DFT results

Q: What does B3LYP give for CdI2-type SiS2 (+1.5% [11-20] uniaxial strain)?
A: The calculated band gap is 2.7 eV.

Task: estimate the evGW@r²SCAN result for hexagonal Cd2SSe (space group P63mc) (remark: doubtful: differences from other cells or methods may come from unequal k-meshes, smearings or other settings).
Answer: calculated band gap 1.8 eV

Q: What does PBEsol give for tetragonal HfZrIn (space group P4/nmm) (-1.2% equibiaxial strain in (110))?
A: The calculated band gap is 0.0 eV.

Task: estimate the r2SCAN result for rhombohedral Ag8SF6 (space group R-3) (+0.5% equibiaxial strain in (10-10)).
Answer: calculated band gap 0.3 eV

Task: estimate the LDA result for monoclinic Sc4AsSb2Bi (space group P2/m) ((001) biaxial strain, ε_∥ = -3.6%, ε_⊥ = 0).
Answer: calculated band gap 0.0 eV

Task: estimate the N12 result for cubic Ba3AsCl3 (space group Pm-3m).
Answer: calculated band gap 1.0 eV

Q: What does r2SCAN give for trigonal AlB2N3 (space group P3m1) ((11-20) biaxial strain, ε_∥ = +2%, ε_⊥ = 0)?
A: The calculated band gap is 3.6 eV.

Q: What does B3LYP+SOC give for stannite-type Cu2CdSiTe4?
A: The calculated band gap is 1.1 eV.

Q: What does TM give for cubic CuZn3Te4 (space group P-43m) (-1% equibiaxial strain in (110))?
A: The calculated band gap is 0.0 eV.

Task: estimate the LDA result for tetragonal Mg2CdZnSe4 (space group P-4m2) (+2% equibiaxial strain in (110)).
Answer: calculated band gap 1.2 eV

Task: estimate the r²SCAN+rVV10+SOC result for cubic Ba2LuPO6 (space group Fm-3m).
Answer: calculated band gap 5.3 eV

Q: What does DSH give for palmierite-type Ba3Nb2O8 (space group R-3m)?
A: The calculated band gap is 7.6 eV.

Task: estimate the WC result for monoclinic HgMoO4 (space group C2/c) (uniaxial strain ∥ [100]: +2.4%, transverse dimensions constant).
Answer: calculated band gap 1.7 eV

Q: What does r2SCAN give for tetragonal BaIn2Ga2 (space group I4/mmm) (+3.6% equibiaxial strain in (110))?
A: The calculated band gap is 0.0 eV.

Q: What does HISS give for Co2AlSi (space group Fm-3m) (+1.6% biaxial strain in the (110) plane, other dimensions held)?
A: The calculated band gap is 0.0 eV.

Task: estimate the HISS result for AlPt2In (space group Cmcm).
Answer: calculated band gap 0.0 eV